r2SCAN meta-GGA predicts that NpAuN (#129) has a number of electrons in occupied 5d states per Au atom of 9.7, an occupied Au 5d band center relative to the Fermi level of -4.02 eV, a number of electrons in occupied 6d states per Np atom of 1.9, an occupied Np 6d band center relative to the Fermi level of -3.79 eV, a number of electrons in occupied 5f states per Np atom of 3.9 and an occupied Np 5f band center relative to the Fermi level of -1.18 eV.

r2SCAN+rVV10 predicts that PaKRbCl6 (#163) has an EFG V_zz (Rb) of 2.13 ×10²¹ V/m², a η_Q(Rb) of 0.00, a magnitude of the Rb quadrupole coupling constant of 6.86 MHz, a highest nuclear quadrupole resonance frequency of rubidium of 3.43 MHz, an EFG V_zz (K) of 0.83 ×10²¹ V/m² and a η_Q(K) of 0.00.

r2SCAN meta-GGA gives NaGeAsO5 (#15) a density-of-states mass of conduction electrons of 0.39 mₑ, an effective conduction band density of states (300 K) of 6.1e+18 cm⁻³, an energy separation between the two lowest conduction bands of 2.74 eV, an effective mass of a hole (m*_h) of 3.1 mₑ, an effective hole mass for density of states calculations of 5.7 mₑ and a VB effective density of states at 300 K of 3.4e+20 cm⁻³.

r2SCAN meta-GGA gives Ti8VSb2 (Immm) a number of electrons in occupied 3d states per Ti atom of 3.0, an occupied Ti 3d band center relative to the Fermi level of -1.34 eV, a number of electrons in occupied 3d states per V atom of 4.0, an occupied V 3d band center relative to the Fermi level of -1.33 eV, a number of electrons in occupied 5s states per Sb atom of 1.5 and an occupied Sb 5s band center relative to the Fermi level of -10.73 eV.

r2SCAN meta-GGA gives InAg3Ba3 (#63) an imaginary dielectric function ε_2 (interband only) at 3 eV of 4.4 and an imaginary dielectric function ε_2 (interband only) at 5 eV of 4.0.

r2SCAN meta-GGA gives LaC2BrO6 (#15) a number of electrons in occupied 4p states per Br atom of 4.7, a normalized first moment of the occupied Br 4p projected density of states about the VBM of -1.02 eV, a number of electrons in occupied 2p states per O atom of 4.6 and a normalized first moment of the occupied O 2p projected density of states about the VBM of -3.02 eV.

r2SCAN meta-GGA gives Zn2Au6Pd (#12) an average interband contribution to Im(ε) in the 800–2500 nm range of 28.

r2SCAN+rVV10 shifted to the HSE06 gap predicts that C6H16Br4Cu2N2 (#14) has a photon energy at which the direct absorption coefficient reaches 1 μm⁻¹ of 4.07 eV, a calculated absorption onset energy minus bandgap of 0.06 eV, a photon energy at which the direct absorption coefficient reaches 10 μm⁻¹ of 4.48 eV, a 589 nm absorption coefficient due to k-conserving transitions of 0.00 per μm and a η_max of an ideal 0.5 μm thick solar cell (direct transitions only) of 0.0 %.